DFT results

* tetragonal Pd2EuAs2 in P4/mmm, no. 123: DFT (LDA) (remark: doubtful) density of states N(E) averaged over approximately EF ± 0.2 eV 0.819 states/eV per atom, spin polarization ratio near the Fermi energy 47.83 %
* rhombohedral NbWC2 in R-3m, no. 166: SCAN density of states N(E) averaged over approximately EF ± 0.2 eV 0.423 states/eV per atom
* AuCu3-type YIn3 in Pm-3m: DFT (PBEsol) density of states N(E) averaged over approximately EF ± 0.2 eV 0.465 states/eV per atom, GH 30.44 GPa, polycrystalline Young's modulus (Hill) 78.80 GPa, c11 102.0 GPa, c12 44.76 GPa, c44 31.74 GPa
* cubic SnPdCuAg in F-43m, no. 216, fixed AgCuNiSn cell: LAK density of states N(E) averaged over approximately EF ± 0.2 eV 0.269 states/eV per atom, average electron speed at the Fermi level 12.29 10⁵ m/s